Task: estimate the LAK on r²SCAN geometries result for a Ga atom (with a share of the trapped electrons; neighbours O at 1.88, 1.94 and 1.94 Å; nearest metal Ga at 2.41 Å; 3.41 Å from the defect) at interstitial H (charge -1; as a hydroxyl; nearest metals Ga at 2.4 Å, Ga at 2.5 Å, Ga at 2.7 Å, Ga at 3.3 Å and Ga at 3.3 Å) in am-Ga₂O₃ (remark: such values missed their lab check; a learned potential made the glass; metals trap two of the electrons; includes a lasting rearrangement of the glass).
Answer: gallium-71 quadrupolar coupling C_Q 27.1 MHz and EFG tensor asymmetry 0.82

Q: What does r2SCAN give for a Ga atom (bonded to 4 O; to 5 O without the defect; 2.70 Å from the defect) at an O vacancy (charge +2; the missing O was bonded to 3 Ga; nearest metals Ga at 2.0 Å, Ga at 2.1 Å, Ga at 2.7 Å, Ga at 2.9 Å and Ga at 3.3 Å) in amorphous gallium-zinc oxide (5:1 Ga:Zn) (remark: such values missed their lab check; a learned potential made the glass; includes a lasting rearrangement of the glass; the sign means little, as η is near 1)?
A: The gallium-71 quadrupolar coupling C_Q is -16.7 MHz and the EFG tensor asymmetry is 0.94.

Task: estimate the r2SCAN result for a Ga atom (bonded to 4 O; 3.88 Å from the defect) at an O vacancy holding one H (charge +1; as H on metal; the missing O was bonded to 3 Ga; nearest metals Ga at 1.8 Å, Ga at 1.9 Å, Ga at 2.9 Å, Ga at 3.5 Å and Zn at 3.5 Å) in amorphous gallium-zinc oxide (2:1 Ga:Zn) (remark: such values missed their lab check; a learned potential made the glass).
Answer: gallium-71 quadrupolar coupling C_Q 21.8 MHz and EFG tensor asymmetry 0.48

Task: estimate the HSE06 on r²SCAN geometries result for a Ga atom (bonded to 5 O at 1.89 to 2.00 Å) in amorphous indium-gallium oxide (1:5 In:Ga) (no defects, quench #6) (remark: such values missed their lab check; a learned potential made the glass).
Answer: gallium-71 quadrupolar coupling C_Q 13.4 MHz

Task: estimate the HSE06 on r²SCAN geometries result for a Ga atom (bonded to 4 O at 1.81 to 1.90 Å) (the 3rd highest in coupling of 3 such) in amorphous In-Ga-Zn oxide (In:Ga:Zn = 1:4:1) (defect-free, quenched sample 6) (remark: such values missed their lab check; a learned potential made the glass; the sign means little, as η is near 1).
Answer: gallium-71 quadrupolar coupling C_Q -17.2 MHz

Q: What does r2SCAN give for a Ga atom (bonded to 5 O; 2.41 Å from the defect) at an O vacancy holding two H (charge 0; as two H on metals; the missing O was bonded to 2 Ga; nearest metals Ga at 1.7 Å, Ga at 1.9 Å, Ga at 2.6 Å, In at 3.4 Å and In at 3.5 Å) in amorphous indium-gallium oxide (1:2 In:Ga) (remark: such values missed their lab check; a learned potential made the glass; includes a lasting rearrangement of the glass)?
A: The gallium-71 quadrupolar coupling C_Q is 17.7 MHz and the EFG tensor asymmetry is 0.34.